crystal; symmetry; system; theory; net magnetic moment [μB per atom]
Ti5Co11; #99; +1.6% biaxial strain in the (100) plane; AM05; 0.3
CrTaN2; P4/mmm; -; PBE; 0.6